Calculated properties

When interstitial O near the interface of amorphous HfO2 on amorphous InGaZnO4 (0.5 Å into the amorphous HfO2 from interface 1, bonded to 1 Hf + 1 O + 1 Zn at charge 0, bonded to 1 Hf + 1 In + 1 Zn at charge -2, Fermi level at the VBM of amorphous InGaZnO4, against O2 molecules) is calculated with HISS (remark: one site in one model; its depth differs with its charge; not checked against measurements), the defect formation energy in charge state -1 is 3.46 eV.
When chlorine incorporated in place of oxygen in an amorphous InGaZnO4 network quenched at 3 kelvin per picosecond (where the host O had bonds of 1.99 Å to Zn and 2.03 and 2.05 Å to In, Fermi level at the bottom of the conduction band, with respect to 1/2 Cl2 and 1/2 O2) is calculated with HSE06 (relaxed in HSE06) (remark: a learned potential made the glass; not checked against measurements; one site in one model), the formation energy in charge state +1 is 1.33 eV.